DFT results

r²SCAN gives NiCu3 (Pnma) a Ni 3d partial density of states at the Fermi level per eV per Ni atom of 0.99 and a Cu 3d partial density of states at the Fermi level per eV per Cu atom of 0.11. r²SCAN gives SrFe4Sn6 (Fmm2) a Sr 4d partial density of states at the Fermi level per eV per Sr atom of 0.23, a Fe 3d partial density of states at the Fermi level per eV per Fe atom of 0.46, a Sn 5s partial density of states at the Fermi level per eV per Sn atom of 0.058 and a Sn 5p partial density of states at the Fermi level per eV per Sn atom of 0.29. r²SCAN predicts that HfPd12In3 (P4/mmm) has a Hf 5d partial density of states at the Fermi level per eV per Hf atom of 0.38, a Pd 4d partial density of states at the Fermi level per eV per Pd atom of 0.54, an In 5s partial density of states at the Fermi level per eV per In atom of 0.16 and an In 5p partial density of states at the Fermi level per eV per In atom of 0.15. r²SCAN predicts that ZrNiAl (Pnma) has a Zr 4d partial density of states at the Fermi level per eV per Zr atom of 0.94, a Ni 3d partial density of states at the Fermi level per eV per Ni atom of 0.39 and an Al 3p partial density of states at the Fermi level per eV per Al atom of 0.40.